First-principles data

Rh(111)/GaAs(111)B by r2SCAN+rVV10 with HSE06 band edges (remark: this method failed a lab check: a barrier's change between two metals on one substrate) -> barrier height ΦBn 0.650 eV, barrier height ΦBp 0.655 eV; vs experimental value: Rh on GaAs: Schottky barrier for electrons 0.9 eV (single crystal, (100) face, n-type, air-exposed surface, interface reacted (As-enriched))